r²SCAN gives a (110)-oriented surface of TlHg in No. 221 (t_film = 5.3 Å) a density of states within about 0.2 eV of the Fermi energy of 0.573 states/eV per atom. HSE predicts that a (100)-oriented surface of CuAg2Au5 in No. 139 (t_film = 6.0 Å) has a density of states within about 0.2 eV of the Fermi energy of 0.277 states/eV per atom.